InGaAlN$_{3}$ (space group #156)
functional: PET-MAD-S 1.6+D3(BJ) (machine-learned potential)
volume: 12.3 Å³/atom